Calculated properties

HSE06 on r2SCAN geometries run on amorphous In-Zn mixed oxide with a molar In-to-Zn ratio of 2:1, Zn atom (bonded to 4 O at 1.89 to 2.06 Å), defect-free quenched configuration #4 (remark: such values missed their lab check; a learned potential made the glass) finished: ⁶⁷Zn quadrupole coupling C_Q (eQV_zz/h) = 25.2 MHz
DFT (r2SCAN) run on amorphous Ga-Zn mixed oxide with a molar Ga-to-Zn ratio of 1:2, Zn atom (bonded to 4 O; 2.42 Å from the defect) at interstitial H (charge -1; as a hydroxyl; nearest metals Zn at 2.4 Å, Zn at 2.4 Å, Zn at 2.7 Å, Zn at 2.9 Å and Ga at 3.3 Å) (remark: such values missed their lab check; a learned potential made the glass; metals trap two of the electrons, and in HSE06 such forms are almost never as stable as charge +1; includes a lasting rearrangement of the glass) finished: ⁶⁷Zn quadrupole coupling C_Q (eQV_zz/h) = 16.9 MHz, electric-field-gradient (EFG) asymmetry η = 0.27
LAK on r2SCAN geometries run on amorphous mixed oxide of indium, gallium and zinc in the atomic proportions 1:2:1, Zn atom (neighbours O at 1.99, 1.99, 2.01 and 2.08 Å; nearest metal Ga at 2.80 Å; 2.92 Å from the defect) at interstitial H (charge +1; as a hydroxyl; nearest metals Ga at 2.5 Å, Ga at 2.5 Å, Zn at 2.9 Å, In at 3.0 Å and In at 4.0 Å) (remark: such values missed their lab check; a learned potential made the glass; includes a lasting rearrangement of the glass; the sign means little, as η is near 1) finished: ⁶⁷Zn quadrupole coupling C_Q (eQV_zz/h) = -19.7 MHz, electric-field-gradient (EFG) asymmetry η = 0.96
LAK on r2SCAN geometries run on amorphous In-Zn mixed oxide with a molar In-to-Zn ratio of 1:2, Zn atom (bonded to 4 O; 3.93 Å from the defect) at an O vacancy with two H 4.1 and 4.2 Å away (charge 0; as two H on metals; the missing O was bonded to 4 In; the metals nearest to the vacant site are In at 2.3 Å, In at 2.6 Å, In at 2.6 Å, In at 2.8 Å and Zn at 3.0 Å) (remark: such values missed their lab check; a learned potential made the glass) finished: ⁶⁷Zn quadrupole coupling C_Q (eQV_zz/h) = 22.7 MHz
HSE06 on r2SCAN geometries run on amorphous Ga-Zn mixed oxide with a molar Ga-to-Zn ratio of 1:5, Zn atom (bonded to 4 O; 3.47 Å from the defect) at an O vacancy holding two H (charge 0; as two H on metals; the missing O was bonded to 1 Ga and 3 Zn; nearest metals Ga at 1.6 Å, Zn at 2.1 Å, Zn at 2.2 Å, Zn at 3.0 Å and Zn at 3.5 Å) (remark: such values missed their lab check; a learned potential made the glass; includes a lasting rearrangement of the glass; the sign means little, as η is near 1) finished: ⁶⁷Zn quadrupole coupling C_Q (eQV_zz/h) = 9.6 MHz
DFT (r2SCAN) run on amorphous Ga-Zn oxide (Ga:Zn = 2:1), Zn atom (bonded to 4 O at 1.91 to 2.05 Å), defect-free, quenched sample 4 (remark: such values missed their lab check; a learned potential made the glass; the sign means little, as η is near 1) finished: ⁶⁷Zn quadrupole coupling C_Q (eQV_zz/h) = -16.2 MHz, electric-field-gradient (EFG) asymmetry η = 0.94
LAK on r2SCAN geometries run on amorphous In-Zn mixed oxide with a molar In-to-Zn ratio of 1:5, Zn atom (neighbours O at 1.85, 1.97, 2.05 and 2.29 Å; nearest metal Zn at 2.67 Å; 2.03 Å from the defect) at an O vacancy (charge +2; the missing O was bonded to 4 Zn; nearest metals Zn at 1.9 Å, Zn at 2.0 Å, Zn at 2.1 Å, Zn at 2.9 Å and Zn at 3.3 Å) (remark: such values missed their lab check; a learned potential made the glass; the sign means little, as η is near 1) finished: ⁶⁷Zn quadrupole coupling C_Q (eQV_zz/h) = 39.5 MHz, electric-field-gradient (EFG) asymmetry η = 0.95
DFT (r2SCAN) run on amorphous In-Ga-Zn oxide (In:Ga:Zn = 10:1:1), Zn atom (bonded to 5 O at 2.02 to 2.27 Å), defect-free, quenched sample 6 (remark: such values missed their lab check; a learned potential made the glass) finished: ⁶⁷Zn quadrupole coupling C_Q (eQV_zz/h) = 16.7 MHz, electric-field-gradient (EFG) asymmetry η = 0.52
DFT (r2SCAN) run on amorphous Ga-Zn mixed oxide with a molar Ga-to-Zn ratio of 1:1, Zn atom (bonded to 4 O; 2.50 Å from the defect) at an O vacancy holding two H (charge 0; as two H on metals; the missing O was bonded to 2 Ga and 1 Zn; nearest metals Ga at 1.8 Å, Zn at 2.0 Å, Zn at 3.0 Å, Zn at 3.1 Å and Ga at 3.2 Å) (remark: such values missed their lab check; a learned potential made the glass; includes a lasting rearrangement of the glass) finished: ⁶⁷Zn quadrupole coupling C_Q (eQV_zz/h) = 16.7 MHz, electric-field-gradient (EFG) asymmetry η = 0.85
DFT (r2SCAN) run on amorphous mixed oxide of indium, gallium and zinc in the atomic proportions 2:1:3, Zn atom (bonded to 4 O at 1.85 to 2.35 Å), defect-free quenched configuration #7 (remark: such values missed their lab check; a learned potential made the glass) finished: ⁶⁷Zn quadrupole coupling C_Q (eQV_zz/h) = 49.2 MHz, electric-field-gradient (EFG) asymmetry η = 0.78
HSE06 on r2SCAN geometries run on amorphous mixed oxide of indium, gallium and zinc in the atomic proportions 1:1:4, Zn atom (bonded to 4 O at 1.99 to 2.05 Å), defect-free quenched configuration #6 (remark: such values missed their lab check; a learned potential made the glass) finished: ⁶⁷Zn quadrupole coupling C_Q (eQV_zz/h) = 34.8 MHz
HSE06 on r2SCAN geometries run on amorphous mixed oxide of indium, gallium and zinc in the atomic proportions 1:4:1, Zn atom (bonded to 4 O; 2.73 Å from the defect) at an O vacancy holding one H (charge +1; as H on metal; the missing O was bonded to 2 Ga; nearest metals Ga at 1.8 Å, Ga at 2.4 Å, Zn at 2.7 Å, Ga at 2.9 Å and Zn at 3.0 Å) (remark: such values missed their lab check; a learned potential made the glass) finished: ⁶⁷Zn quadrupole coupling C_Q (eQV_zz/h) = -23.5 MHz
HSE06 on r2SCAN geometries run on amorphous In-Zn mixed oxide with a molar In-to-Zn ratio of 1:3, Zn atom (bonded to 5 O at 2.02 to 2.10 Å), defect-free quenched configuration #7 (remark: such values missed their lab check; a learned potential made the glass) finished: ⁶⁷Zn quadrupole coupling C_Q (eQV_zz/h) = 17.3 MHz
DFT (r2SCAN) run on amorphous mixed oxide of indium, gallium and zinc in the atomic proportions 3:2:1, Zn atom (bonded to 3 O and 1 H; to 4 O without the defect; 1.66 Å from the defect) at an O vacancy holding one H (charge -1; as H on metal; the missing O was bonded to 1 In, 1 Ga and 2 Zn; nearest metals Ga at 1.8 Å, Zn at 1.8 Å, In at 2.4 Å, Zn at 2.4 Å and Ga at 2.6 Å) (remark: such values missed their lab check; a learned potential made the glass; it may ionize in a larger cell; metals trap two of the electrons, and in HSE06 such forms are almost never as stable as charge +1; the sign means little, as η is near 1) finished: ⁶⁷Zn quadrupole coupling C_Q (eQV_zz/h) = 16.5 MHz, electric-field-gradient (EFG) asymmetry η = 0.90
DFT (r2SCAN) run on amorphous In-Zn oxide (In:Zn = 1:1), Zn atom (bonded to 4 O; 3.89 Å from the defect) at an O vacancy (charge +2; the missing O was bonded to 2 In and 2 Zn; nearest metals Zn at 2.1 Å, Zn at 2.2 Å, In at 2.3 Å, In at 2.8 Å and In at 3.3 Å) (remark: such values missed their lab check; a learned potential made the glass) finished: ⁶⁷Zn quadrupole coupling C_Q (eQV_zz/h) = 27.1 MHz, electric-field-gradient (EFG) asymmetry η = 0.65
LAK on r2SCAN geometries run on amorphous mixed oxide of indium, gallium and zinc in the atomic proportions 2:3:1, Zn atom (bonded to 4 O; 3.97 Å from the defect) at an O vacancy holding one H (charge -1; as H on metal; the missing O was bonded to 1 In, 2 Ga and 1 Zn; nearest metals Zn at 1.6 Å, Ga at 2.0 Å, Ga at 2.1 Å, In at 2.5 Å and Ga at 2.9 Å) (remark: such values missed their lab check; a learned potential made the glass; it may ionize in a larger cell; metals trap two of the electrons, and in HSE06 such forms are almost never as stable as charge +1) finished: ⁶⁷Zn quadrupole coupling C_Q (eQV_zz/h) = 26.0 MHz
LAK on r2SCAN geometries run on amorphous In-Ga-Zn oxide (In:Ga:Zn = 1:3:6), Zn atom (bonded to 5 O; 2.66 Å from the defect) at an O vacancy holding one H (charge +1; as H on metal; the missing O was bonded to 1 Ga and 3 Zn; nearest metals Zn at 1.6 Å, Ga at 2.3 Å, Zn at 2.5 Å, Ga at 3.0 Å and Zn at 3.2 Å) (remark: such values missed their lab check; a learned potential made the glass) finished: ⁶⁷Zn quadrupole coupling C_Q (eQV_zz/h) = 16.2 MHz
LAK on r2SCAN geometries run on amorphous In-Ga-Zn oxide (In:Ga:Zn = 4:2:3), Zn atom (bonded to 5 O; 3.72 Å from the defect) at an O vacancy (charge 0; the missing O was bonded to 2 In and 1 Zn; nearest metals In at 1.8 Å, Zn at 2.0 Å, In at 2.1 Å, In at 3.5 Å and Ga at 3.5 Å) (remark: such values missed their lab check; a learned potential made the glass) finished: ⁶⁷Zn quadrupole coupling C_Q (eQV_zz/h) = 21.7 MHz
HSE06 on r2SCAN geometries run on amorphous Ga-Zn mixed oxide with a molar Ga-to-Zn ratio of 5:1, Zn atom (bonded to 4 O at 1.97 to 2.09 Å), defect-free quenched configuration #8 (remark: such values missed their lab check; a learned potential made the glass) finished: ⁶⁷Zn quadrupole coupling C_Q (eQV_zz/h) = 23.3 MHz
HSE06 on r2SCAN geometries run on amorphous mixed oxide of indium, gallium and zinc in the atomic proportions 3:1:1, Zn atom (bonded to 3 O; to 4 O without the defect; 2.29 Å from the defect) at an O vacancy holding one H (charge -1; as H on metal; the missing O was bonded to 2 In and 2 Zn; nearest metals Zn at 1.9 Å, In at 2.2 Å, In at 2.3 Å, Zn at 2.3 Å and Zn at 3.0 Å) (remark: such values missed their lab check; a learned potential made the glass; it may ionize in a larger cell; metals trap two of the electrons, and in HSE06 such forms are almost never as stable as charge +1) finished: ⁶⁷Zn quadrupole coupling C_Q (eQV_zz/h) = 45.0 MHz
DFT (r2SCAN) run on amorphous In-Zn mixed oxide with a molar In-to-Zn ratio of 5:1, Zn atom (bonded to 4 O; 3.99 Å from the defect) at an O vacancy with one H 3.7 Å away (charge -1; as H on metal; the missing O was bonded to 3 In; the metals nearest to the vacant site are In at 1.9 Å, In at 2.0 Å, In at 2.4 Å, In at 2.7 Å and Zn at 4.0 Å) (remark: such values missed their lab check; a learned potential made the glass; the structure isn't a minimum in HSE06; it may ionize in a larger cell; metals trap two of the electrons, and in HSE06 such forms are almost never as stable as charge +1) finished: ⁶⁷Zn quadrupole coupling C_Q (eQV_zz/h) = -18.6 MHz, electric-field-gradient (EFG) asymmetry η = 0.47
HSE06 on r2SCAN geometries run on amorphous In-Ga-Zn oxide (In:Ga:Zn = 1:3:2), Zn atom (with a share of the trapped electrons; neighbours O at 1.94 and 1.98 Å; nearest metal Zn at 2.43 Å; 3.74 Å from the defect) at an O vacancy holding one H (charge -1; as H on metal; the missing O was bonded to 2 Ga and 2 Zn; nearest metals Ga at 1.8 Å, Zn at 2.2 Å, Ga at 2.4 Å, Zn at 3.3 Å and Ga at 3.6 Å) (remark: such values missed their lab check; a learned potential made the glass; metals trap two of the electrons, and in HSE06 such forms are almost never as stable as charge +1) finished: ⁶⁷Zn quadrupole coupling C_Q (eQV_zz/h) = 44.7 MHz, electric-field-gradient (EFG) asymmetry η = 0.31
LAK on r2SCAN geometries run on amorphous mixed oxide of indium, gallium and zinc in the atomic proportions 1:1:2, Zn atom (bonded to 4 O; 2.43 Å from the defect) at interstitial H (charge +1; as a hydroxyl; nearest metals Zn at 2.4 Å, In at 2.6 Å, In at 2.7 Å, Zn at 2.9 Å and Zn at 3.0 Å) (remark: such values missed their lab check; a learned potential made the glass; the sign means little, as η is near 1) finished: ⁶⁷Zn quadrupole coupling C_Q (eQV_zz/h) = -16.4 MHz